Computed values

Q: What does HSE06 hybrid DFT give for the complex formed by S replacing N and Zn replacing Al in aluminium nitride (charge +1, spin 1/2, about Cs symmetry, nucleus: Al with 4 N at 1.89 to 1.91 Å, 1.91 Å from the atom with the most spin)?
A: The ²⁷Al CQ is 3.55 MHz, the asymmetry of the EFG tensor is 0.32, the spin-up minus spin-down electron count in the atom's Voronoi cell is -0.004 electrons, the s-projected spin magnetization within the atom's PAW sphere is -0.002 electrons, the site-projected net spin of p character (PAW sphere) is -0.005 electrons and the d-orbital spin population in the atom's PAW sphere is 0.002 electrons.

Task: estimate the DD-PBE0 on HSE06 geometries result for a Ru interstitial defect in α-aluminum(III) oxide (R-3c) (charge +1, spin 1/2, about Ci symmetry, nucleus: Al with 6 O at 1.84 to 1.97 Å, 3.67 Å from the atom with the most spin, mean of 2 alike) (remark: the sign means little, as η is near 1).
Answer: ²⁷Al CQ -2.48 MHz